Simulation summary

HSE06 on r²SCAN geometries gives an O atom (bonded to 1 In, 1 Ga and 1 Zn at 1.89 to 2.00 Å) in InGaZnO4 (amorphous, low density, 5.24 g/cm³) (no defects, quench #8) (remark: such values missed their lab check; a learned potential made the glass) a ¹⁷O quadrupolar coupling constant C_Q of 5.44 MHz.

rev-vdW-DF2 gives I atom transfer from adsorbed SiI2CH3 to the Si-terminated Mo3Si(110) surface, leaving SiICH3* (remark: not checked against measurements) a reaction energy with each species adsorbed separately of 0.01 eV.

r²SCAN-D4//ωB97X-D3(BJ) predicts that the gas-phase dissociative electron attachment e⁻ + BCl2(O2CH) → BCl2 + O2CH⁻ (remark: not checked against measurements) has a thermodynamic threshold (T = 0 K) of 1.90 eV.

r²SCAN+rVV10 predicts that a w-Al0.67Sc0.33N(0001) capacitor (Pt(111) electrodes, shorted, V = 0) (8 cation planes thick, ordered alloy with zigzag chains of the rarer cation, fcc Pt strained to fit the film, abrupt single-domain model, with Al in place of all the outermost cations at its top interface, polarized away from the top interface, planes counted from the interface that the polarization points away from) (remark: not checked against measurements) has an out-of-plane polar cation–anion displacement in cation layer 1 of 0.39 Å, an out-of-plane polar cation–anion displacement in cation layer 2 of 0.50 Å, an out-of-plane polar cation–anion displacement in cation layer 3 of 0.51 Å, an out-of-plane polar cation–anion displacement in cation layer 4 of 0.51 Å, an out-of-plane polar cation–anion displacement in cation layer 5 of 0.51 Å and an out-of-plane polar cation–anion displacement in cation layer 6 of 0.51 Å.

r²SCAN+rVV10 + harmonic transition-state theory on rescaled r²SCAN geometries and vibrations predicts that N migration by the interstitial mechanism in Cu [Fm-3m] (remark: the same calculation in r2SCAN missed its lab check on diffusivities) has a log₁₀[D(100 °C)/(m² s⁻¹)] of -20.9, a log₁₀[D(400 °C)/(m² s⁻¹)] of -14.1, a log₁₀[D(800 °C)/(m² s⁻¹)] of -10.9, a diffusion Ea (local Arrhenius slope, 400 °C) of 1.15 eV and a base-10 logarithm of the Arrhenius prefactor for diffusion in m²/s at 400 °C of -5.5.

r²SCAN-D4//ωB97X-D3(BJ) gives the gas-phase dissociative ionization e⁻ + Ru(CO)4(NCMe) → Ru(CO)3(NCMe)⁺ + CO + 2 e⁻ (NCMe: acetonitrile) (remark: not checked against measurements) a thermodynamic threshold (T = 0 K) of 8.05 eV.

r²SCAN+rVV10 gives the etch step (*Si)GeF3 + HCl(g) → *SiH + GeClF3(g) (HCl breaking the last Ge-Si back bond) on Si(111), with one H on each top Si atom (1.15 nm² cell) (remark: this method missed its lab check on barriers; a lower path may exist) an activation energy from the adsorbed state of 1.92 eV, a ΔE‡ measured from the separated reactants of 1.66 eV and a backward barrier from the surface-bound products of 1.68 eV.

transition-state theory on rev-vdW-DF2//r²SCAN+rVV10 gives the reaction O-H* + PCl3 → O-PCl2* + HCl on dried a-SiO2 with strained, exposed Si sites and 1.4 free OH/nm² (supercell area 1.45 nm², p_gas = 10 Pa) (remark: this method missed its lab check on sticking probabilities; one patch of a glass that a learned potential made; the slab has a lower form; with estimated vibrations) a log10 of net reaction events per site per second at 150 °C, disregarding competing reactions of -10.2, a log10 of net reaction events per site per second at 250 °C, disregarding competing reactions of -8.4, a log10 of net reaction events per site per second at 350 °C, disregarding competing reactions of -7.1 and a log10 of net reaction events per site per second at 450 °C, disregarding competing reactions of -6.2.

rev-vdW-DF2//r²SCAN+rVV10 predicts that the reaction SiH2Cl2(g) → SiHCl2* + H* (dissociative adsorption) at two neighbouring atoms of a step's edge (bare C and bare C) on otherwise H-passivated 4H-SiC(0001) surface with bilayer-high steps (2.62 nm² surface cell) (remark: r2SCAN+rVV10 missed its lab check on barriers; a spin crossing wasn't calculated; its electronic state is in doubt) has an activation energy from the adsorbed state of 0.16 eV, an apparent barrier referenced to separated reactants of -0.15 eV, a reverse activation barrier Ea(rev) of 3.56 eV and a maximum uphill energy along the reaction pathway, from any state to any later one of 0.16 eV.

r²SCAN+rVV10 gives In-doped wurtzite GaN with In on 8.33% of cation sites ((0001) thin film under -2% biaxial strain, one quasirandom Ga44In4N48 supercell, monodomain state) an e33^clamped-ion of -0.93 C/m², an internal-strain contribution to the piezoelectric constant e33 of 1.55 C/m² and a clamped-ion elastic constant C33 of 486 GPa.

r²SCAN+rVV10 with PBEsol's Born charges and ε∞ gives Sr-site-substituted SrTiO3 in the perovskite structure (4 Ca per 8 f.u.) (one quasi-random cell, (001) film at -1% biaxial strain, space group Pm, pseudocubic axes a ≤ b, single domain at 0 K and fixed strain) (remark: this method missed its lab check; the perovskite cell's tilts and polarity may come from its cation order; for one orientation of the dopants; seems to include a switch that may be irreversible; the cell is polar, so this may be a frozen ferroelectric's response; omits the quantum motion that keeps real SrTiO3 non-polar) a secant permittivity along the film normal between ±1 MV/cm of 334, an electric-field-induced polarisation at 1 MV/cm along the stiffer of the two film-normal directions of 5.16 μC cm⁻² and an ESD (1 MV/cm, field normal to film, stiffer sense) of 2.42 J/cm³.

RPBE ΔSCF on r²SCAN+rVV10 geometries predicts that a B atom (in BCl2; bonded to 2 Cl, and to O of the surface) of reacted BCl3 (split into BCl2 (on Mo and O) and Cl (on Mo)) on Mo(110) surface with a 1/2 ML (2×1) oxygen overlayer in threefold sites (coverage = 0.89/nm2) (remark: not checked against measurements; other products may be lower) has a XPS chemical shift of B 1s vs. B bonded to 3 Cl in BCl3(g) (adsorbate-free surface work function added) of -3.03 eV.

DFT-r2SCAN predicts that an O vacancy with added 2 F near the interface of Si4O5N2 on Si(001) (0.3 angstroms inside the Si4O5N2 (amorphous) from interface 1) (remark: one site in one model; shallow levels aren't counted) has a thermodynamically stable charge state across the entire band gap of Si of 0.00 e.

transition-state theory on rev-vdW-DF2//r²SCAN+rVV10 predicts that HfI4 adsorbed on a full inhibitor layer of butanal (bound by butanal → C4H8O*; 0.9 per nm²) on a-Si3N4 surface bearing 4.3 NH2 groups and 4.3 NH groups per nm² (1.16 nm² supercell) (remark: not checked against measurements; one patch of a glass that a learned potential made; the slab has a lower form; with estimated vibrations) has an activation energy of non-dissociative desorption at 250 °C (Arrhenius) of 1.50 eV, a decadic logarithm of the molecular desorption rate constant in s⁻¹ at 150 °C of 1.5, a decadic logarithm of the molecular desorption rate constant in s⁻¹ at 250 °C of 4.9 and a decadic logarithm of the molecular desorption rate constant in s⁻¹ at 350 °C of 7.2.

RPBE//rev-vdW-DF2 gives Ru(tmm)(CO)2 adsorbed on Al-terminated RuAl(100) (tmm: trimethylenemethane) (remark: the same calculation in rev-vdW-DF2 missed its lab check; a bond is so stretched that an adsorbate may be little more than its pieces) a formation energy w.r.t. Ru(s) + CH4(g) + H2O(g) + H2(g) of 6.88 eV.

RPBE gives the Σ33 (225)[1-10] symmetric tilt grain boundary in fcc Ag (remark: not checked against measurements; a lower structure may exist; the work of separation may be too high; may not be converged; may depend on the cell's size) a work of separation per unit area of 1.04 J/m².